Computed values

* OsSbS (space group P2_1/c, #14), +4.5% uniaxial strain along [100]: SevenNet-l3i5 (machine-learned potential) mean atomic volume 19.3 A^3/atom